DFT results

We ran r2SCAN on the W/W via interface, bcc (110) on both sides, with 7 B atoms/nm² at the interface (bottom layer named first, in-plane close-packed directions parallel) (remark: an idealized interface) and found that its Q_Bader/A of the B is -5.5 e/nm².

We ran r2SCAN ΔSCF on r2SCAN+rVV10 geometries on a Si atom (in ClH2Si; bonded to 2 H and Cl, and to N of the surface) of the adsorbed product of the step N-H* + SiH2Cl2 → N-SiH2Cl* + HCl on β-Si3N4(0001) with 6.0 NH2 and 6.0 NH per nm² (coverage 0.67 per nm²) (remark: not checked against measurements; the product may have lower forms) and found that its Si 2p3/2 binding energy shift with respect to Si bound to 2 H and 2 Cl atoms in gaseous SiH2Cl2 is -2.93 eV, its initial-state contribution to the Si 2p3/2 core-level shift relative to Si bonded to 2 H and 2 Cl in gas-phase SiH2Cl2 is -1.76 eV and its Si 2p3/2 XPS shift, final-state part (ref. Si bonded to 2 H and 2 Cl in SiH2Cl2 gas) is -1.17 eV.

We ran r2SCAN on Ti at the bcc Mo Σ9 (221)[1-10] symmetric tilt GB (segregation site: most compressed Mo, boundary area per solute atom = 0.89 nm²) (remark: this method missed its lab check) and found that its dopant or impurity segregation energy, bulk Mo substitutional site as zero (negative if trapped) is 0.33 eV.

We ran HSE06 on the B–F complex (B_C–F_C) in 4H-silicon carbide (4H polytype, charge +1, spin 1/2, on the quasi-cubic site of C and the quasi-cubic site of C, about C1 symmetry, nucleus: Si with 3 C at 1.84 to 1.86 Å, with the most spin) (remark: this charge is never the stable one; the isotropic part lacks core polarization) and found that its smallest-magnitude principal value of the ²⁹Si hyperfine tensor is -123 MHz, its intermediate-magnitude principal value of the ²⁹Si hyperfine tensor is -124 MHz and its largest-magnitude principal value of the ²⁹Si hyperfine tensor is -257 MHz.

When gas-phase ligand exchange between WCl6 and AlH3 to form WHCl5 and AlH2Cl is calculated with PBE0-D3(BJ)//ωB97X-D3(BJ) (remark: not checked against measurements), the enthalpy change from reactants to products at 298 K is -78.8 kJ/mol.

We ran optB88-vdW//rev-vdW-DF2 on the reaction Ti(CH3)Cl3* + H* → TiCl3* + CH4* on Al-terminated γ-TiAl(110) (remark: the same calculation in rev-vdW-DF2 missed its lab check; a much lower path may exist) and found that its activation energy Ea (reference: reactants adsorbed separately) is 1.45 eV.

We ran rev-vdW-DF2 on Cl_S in free-standing puckered monolayer SnS (remark: depends on the cell's size; a carrier spreads over the cell; not checked against measurements) and found that its formation energy in the neutral charge state with gas-phase Cl2 and α-S as references is 0.20 eV.

When the reaction ScHCl2* → ScCl2* + H* on Al/Sc-terminated Al3Sc(111) is calculated with RPBE//rev-vdW-DF2, the forward barrier Ea,fwd, referenced to the adsorbed reactant is 0.15 eV.

When PdCd [P4/mmm, #123] is calculated with PBEsol + Boltzmann transport with electron-phonon scattering (remark: the same calculation in r2SCAN missed its lab check on Hall coefficients for a constant mean free path; the functionals disagree on the Hall coefficient's sign), the weak-field ordinary Hall coefficient at 295 K with the magnetic field along the a axis is -0.313 ×10⁻¹⁰ m³/C, the ordinary Hall resistivity per unit field ρH/B at 295 K for weak B along c (negative for electron-like conduction) is 0.937 ×10⁻¹⁰ m³/C, the ordinary ⟨RH⟩ (295 K, B → 0, orientation average) is 0.104 ×10⁻¹⁰ m³/C and the phonon-limited Hall mobility at 295 K from direction-averaged transport coefficients is 3.3 cm²/Vs.

We ran rev-vdW-DF2 on formation of cyclo[C(CH2CH3)CH2CH2CHCH]* and H* from cyclo[C(CH2CH3)CH2CH2CH2CH]* on the Ir(211) facet (remark: this method missed its lab check) and found that its forward barrier Ea,fwd, referenced to the adsorbed reactant is 0.26 eV and its transition-state level on the energy profile, with the gas-phase reactant as zero is -2.09 eV.

We ran rev-vdW-DF2 on the splitting of AlH(CH3)I* into AlHI* and CH3* on the Al3Ti(110) surface with aluminum as the outermost layer (remark: this method puts whole depositions too far uphill) and found that its ΔE of reaction with adsorbates at infinite separation is 0.44 eV.

When the gas-phase reaction TaCl4(NHEt) → TaHCl4 + HN=CHMe is calculated with r2SCAN-D4//PBE0-D3(BJ) (remark: not checked against measurements), the reaction enthalpy change, ΔH_rxn (298 K) is 205.1 kJ/mol.

When a Pt atom occupying a Ga lattice site (Pt_Ga) in IGZO [P2/m, #10] (ordered cation arrangement, net magnetization 0 μB (q = +1), 1 μB (q = 0)) is calculated with DD-r2SCAN + one-dimensional multiphonon theory with HSE06 coupling (remark: a lower electronic state was found; other routes probably dominate; such values missed their lab check badly, and real capture can be far faster), the electron-capture cross section of the +1 charge state at room temperature, direct multiphonon process is 3.1e-17 cm².

We ran r2SCAN+rVV10//rev-vdW-DF2 on the SiF2CH3 adsorbate on the Si termination of hexagonal MoSi2(10-11) (remark: the same calculation in rev-vdW-DF2 missed its lab check; some starts fell apart, so it may be short-lived) and found that its formation energy (gas-phase reference states: CH4, SiH4, HF, H2) is -3.09 eV.

When the O atom (of those within 4 Å) whose 1s level changes most at an O vacancy (charge 0) in amorphous In-Ga-O with In:Ga = 1:2 is calculated with LAK ΔSCF on r2SCAN geometries (remark: not checked against measurements; a learned potential made the glass; some sites include a lasting rearrangement of the glass), the mean O 1s binding energy of 9 sites minus that of all O atoms in the defect-free film is -0.21 eV, the ΔBE(O 1s) relative to the O mean in the defect-free film (min of 9 sites) is -1.08 eV, the O 1s chemical shift with respect to the average O 1s binding energy in the defect-free film, highest of 9 sites is 0.59 eV, the intersite spread in the chemical shift of the O 1s photoelectron binding energy (1σ, 9 sites) is 0.48 eV, the O 1s core-level binding energy shift relative to the O average in the defect-free film, averaged over the 3 sites bonded to 2 In and 1 Ga is -0.61 eV and the O 1s core-level binding energy shift relative to the O average in the defect-free film, averaged over the 3 sites bonded to 1 In and 2 Ga is -0.16 eV.

When gaseous SbHMe (name: hydrido(methyl)antimony) is calculated with ωB97M-V without VV10//ωB97X-D3(BJ), the net dipole moment is 0.72 D.

When TiO2 in the rutile structure with Sn occupying 2 of the Ti sites in 8 formula units (stress-free P1 structure, one SQS configuration) is calculated with r2SCAN+rVV10 (remark: not checked against measurements), the VBM O fraction is 0.99, the Ti character of the CBM is 0.86, the O character of the CBM is 0.08 and the Sn character of the CBM is 0.05.

When interstitial O atom in the vicinity of the a-Al2O3/a-InGaZnO4 interface (2.3 Å into the amorphous Al2O3 from interface 1, bonded to 1 Al + 1 In + 1 O at charge +1, bonded to 2 Al + 1 In at charge -2) is calculated with HSE06 (remark: one site in one model; the defect moves or rebonds away from this site; this method missed its lab check), the Fermi contact coupling of 17O at the atom carrying the most spin, charge state -1 is -36.5 MHz.

When an ordered monolayer of the thiol C7H8S (R-SH → RS* + H*, R = benzyl, H* on a surface anion) on pristine (-111) facet of monoclinic-phase HfO2 (molecules packed at 2.29 per nm², 1 to a cell) is calculated with BEEF-vdW on rev-vdW-DF2 geometries (remark: this kind of calculation missed its lab check; such changes were mostly too negative), the ΔWF upon coating (vacuum-level offset, band bending not included) is -0.51 eV.

When an O atom (bonded to 1 In, 2 Ga and 1 Zn at 1.86 to 2.57 Å) in amorphous In-Ga-Zn-O (In:Ga:Zn = 2:2:1) (quenched, defect-free, sample ID 8) is calculated with r2SCAN (remark: such values missed their lab check; a learned potential made the glass), the ¹⁷O quadrupole coupling C_Q (eQV_zz/h) is 3.96 MHz and the EFG tensor asymmetry is 0.44.

We ran rev-vdW-DF2 on r2SCAN+rVV10 geometries on one Cd atom on free-standing monolayer 1H-WS2 with one W vacancy (remark: the same calculation in r2SCAN+rVV10 missed its lab check) and found that its adsorption energy at the most stable site, relative to the isolated atom (positive = bound) is 1.61 eV and its relative energy of the deepest site (zero: adatom on pristine sheet) is -1.45 eV.

We ran ωB97M-V//ωB97X-D3(BJ) on the oxo-transfer reaction RhCl3 + N2O → RhOCl3 + N2 in the gas phase (remark: this method missed its lab check on activation energies; a ground state's spin is unsure) and found that its enthalpic barrier at 298 K from infinitely separated reactants along the singlet reaction path is 104.0 kJ/mol.

When a Si atom occupying an Al lattice site (Si_Al) in copper dialuminide [I4/mcm, #140] (chemical potentials bounded by the elemental phases or spontaneous vacancy formation, competing compounds not considered) is calculated with RPBE on r2SCAN geometries (remark: not checked against measurements), the solution energy of Si under Cu-rich conditions, relative to bulk Si is 0.19 eV and the solution energy of Si under Al-rich conditions, relative to bulk Si is 0.42 eV.

When the reaction N-H* + MoCp2H2 → N-MoH2(C5H5)* + CpH (MoCp2H2 = bis(cyclopentadienyl)dihydridomolybdenum) on AlN(0001), with NH2 on three in four of the top Al atoms and NH3 on the rest (1.00 nm² cell, gas at 10 Pa) is calculated with transition-state theory on optB88-vdW//r2SCAN+rVV10 (remark: r2SCAN+rVV10 missed its lab check on sticking probabilities; other bonds change too; the polar slab has an unscreened field), the log₁₀ of the net reaction rate per surface site (s⁻¹) at 150 °C, side reactions ignored is -27.8, the log₁₀ of the net reaction rate per surface site (s⁻¹) at 250 °C, side reactions ignored is -22.6, the log₁₀ of the net reaction rate per surface site (s⁻¹) at 350 °C, side reactions ignored is -19.0 and the log₁₀ of the net reaction rate per surface site (s⁻¹) at 450 °C, side reactions ignored is -16.4.